Simulation summary

Task: estimate the r2SCAN+rVV10 result for a Cl atom (bonded to Cl) of intact adsorbed Cl2 on bare (10$\bar{1}$0) face of AlN (θ = 1.08 nm⁻²) (remark: at best metastable, as a reacted form is lower).
Answer: Cl-Cl bond distance 2.24 Å and height above the topmost non-hydrogen atom of the adsorbate-free surface 3.7 Å

Q: What does r2SCAN+rVV10 give for a Cl atom (bonded to Cl) of intact adsorbed Cl2 on amorphous Al2O3 with 7.2 F per nm² (coverage 0.90 per nm²) (remark: one small patch, and a learned potential made the glass; the surface is metastable, as it has a lower form)?
A: The Cl-Cl bond distance is 2.01 Å and the height above the topmost non-hydrogen atom of the adsorbate-free surface is 0.8 Å.